First-principles data

Crystal  System  Theory  Remark  Result
the reaction Ru(chd)(CO)2* → Ru(CO)2* + chd* on Al/Ru-terminated RuAl(110)  chd: 1,3-cyclohexadiene  RPBE//rev-vdW-DF2  DFT didn't follow the whole path  barrier height from the adsorbed reactant to the transition state 1.22 eV
Ir–F bond scission in IrF* to give Ir* and F* on N-modified Ir(111) (3.9 N adatoms per nm²)  supercell area of 1.03 nm²  r²SCAN+rVV10//rev-vdW-DF2  the same calculation in rev-vdW-DF2 missed its lab check on clean surfaces' barriers  barrier height from the adsorbed reactant to the transition state 1.49 eV; reverse reaction barrier with respect to separately adsorbed products 0.32 eV; TS energy shift, covered minus clean surface, gas-referenced 0.78 eV
adsorbed PF decomposing to F* and P* on Ni/Si-terminated NiSi(010) in the b < a < c setting  -  rev-vdW-DF2  this method missed its lab check  barrier height from the adsorbed reactant to the transition state 0.69 eV
H-transfer step from adsorbed CH<sub>2</sub>CHCH<sub>2</sub> to the Pt(111) surface, CH<sub>2</sub>CHCH<sub>2</sub>* → CH<sub>2</sub>CHCH* + H*  -  r²SCAN+rVV10//rev-vdW-DF2  the same calculation in rev-vdW-DF2 missed its lab check  barrier height from the adsorbed reactant to the transition state 0.75 eV
reaction CH3OH* → CH3* + OH* on Ru(0001) precovered with 3.1 Me-amd per nm²  1.59 nm² cell, Me-amd: N,N'-dimethylacetamidinate  optB88-vdW//rev-vdW-DF2  the same calculation in rev-vdW-DF2 missed its lab check on clean surfaces' barriers; the barrier may be too low, as DFT didn't follow the whole path  barrier height from the adsorbed reactant to the transition state 1.46 eV; reverse reaction barrier with respect to separately adsorbed products 2.02 eV; saddle-point energy with respect to the gaseous reactant 1.08 eV
Ni(CH<sub>2</sub>CHCH<sub>2</sub>)<sub>2</sub>(ad) → Ni(CH<sub>2</sub>CHCH<sub>2</sub>)(CH<sub>2</sub>CHCH)(ad) + H(ad) on Al/Ni-terminated NiAl(110) precovered with CH<sub>2</sub>CHCH<sub>2</sub> at 2.1 × 10¹⁴ cm⁻²  supercell area of 0.94 nm²  rev-vdW-DF2  this method missed its lab check on clean surfaces' barriers  barrier height from the adsorbed reactant to the transition state 0.74 eV
reaction HfCp2* → Hf(Cp)* + (Cp)* on Si-terminated HfSi(210) (axes b < c < a)  -  rev-vdW-DF2  this method missed its lab check; DFT didn't follow the whole path  barrier height from the adsorbed reactant to the transition state 0.64 eV
reaction Rh(MeCp)(chd)* → Rh(MeCp)* + chd* on Rh(111) precovered with 5.7 NH per nm²  1.57 nm² cell, chd: 1,3-cyclohexadiene  rev-vdW-DF2  this method missed its lab check on clean surfaces' barriers; DFT didn't follow the whole path  barrier height from the adsorbed reactant to the transition state 1.45 eV; saddle-point energy with respect to the gaseous reactant 0.60 eV
reaction Al(C2H5)(hfac)* → Al(C2H5)* + hfac* on Al/Cu-terminated θ-CuAl2(101)  hfac: hexafluoroacetylacetonate  optB88-vdW//rev-vdW-DF2  the same calculation in rev-vdW-DF2 missed its lab check; the surface itself rearranges  barrier height from the adsorbed reactant to the transition state 1.44 eV
SiHCl<sub>3</sub>* ⟶ SiHCl<sub>2</sub>* + Cl* on a 9.0 nm⁻² Cl-precovered, Si-terminated CoSi<sub>2</sub>(111) surface  supercell area of 1.12 nm²  r²SCAN+rVV10//rev-vdW-DF2  the same calculation in rev-vdW-DF2 missed its lab check on clean surfaces' barriers; the surface itself rearranges; the barrier may be too high, as the path starts above the reactants' lowest state; the saddle has no imaginary mode on a rigid slab; may include a further rebuilding of the surface; the saddle is mainly another motion than the bond's breaking  barrier height from the adsorbed reactant to the transition state 3.47 eV
the reaction CpH* → (Cp)* + H* on Al-terminated D023-ZrAl3(110)  -  RPBE//rev-vdW-DF2  -  barrier height from the adsorbed reactant to the transition state 0.99 eV; saddle-point energy with respect to the gaseous reactant 0.62 eV
the reaction Hf(cyclo[CCHCHCHCH])CpCl2* → HfCpCl2* + cyclo[CCHCHCHCH]* on Hf/N-terminated HfN(100)  -  rev-vdW-DF2  this method missed its lab check; the saddle is mainly another motion than the bond's breaking  barrier height from the adsorbed reactant to the transition state 1.29 eV
(CH3)2NNH2(ads) → N(CH3)2(ads) + NH2(ads) on Br-covered Mo(110), initial Br coverage 5.3 atoms nm⁻²  supercell area of 1.12 nm²  rev-vdW-DF2  this method missed its lab check on clean surfaces' barriers; the layer rearranges into a higher form than its reference, and a lower one may exist  barrier height from the adsorbed reactant to the transition state 0.44 eV; TS energy shift, covered minus clean surface, gas-referenced 0.77 eV
the reaction Si2H6* → SiH3SiH2* + H* on Si-terminated Mo3Si(110) precovered with 7.4 Br per nm²  1.35 nm² cell  RPBE//rev-vdW-DF2  the layer rearranges into a higher form than its reference, and a lower one may exist; the reactant is unbound in this method, so this means little  barrier height from the adsorbed reactant to the transition state 1.73 eV
reaction TaBr* → Ta* + Br* on Al-terminated Al<sub>3</sub>Ta(110) precovered with 17.9 Ta per nm²  supercell area of 1.4 nm²  rev-vdW-DF2  this method missed its lab check on clean surfaces' barriers  barrier height from the adsorbed reactant to the transition state 0.06 eV; reverse reaction barrier with respect to separately adsorbed products 0.32 eV; TS energy shift, covered minus clean surface, gas-referenced -3.12 eV
the reaction H2* → 2 H* on Si-terminated PtSi(011) (axes b < a < c) precovered with 15.8 Si per nm²  1.58 nm² cell  optB88-vdW//rev-vdW-DF2  the same calculation in rev-vdW-DF2 missed its lab check on clean surfaces' barriers; the search may have missed a lower arrangement of the layer  barrier height from the adsorbed reactant to the transition state 0.69 eV; saddle-point energy with respect to the gaseous reactant 0.60 eV
SiH<sub>3</sub>CH<sub>3</sub>* → SiH<sub>2</sub>CH<sub>3</sub>* + H* on Si-terminated tetragonal MoSi<sub>2</sub>(112) with 16.9 preadsorbed Si atoms/nm²  supercell area of 1.24 nm²  rev-vdW-DF2  this method missed its lab check on clean surfaces' barriers; the surface itself rearranges; the layer rearranges into a lower form than its reference; the layer has a lower arrangement that the search missed; counts from the reactant's rearranged layer  barrier height from the adsorbed reactant to the transition state 0.34 eV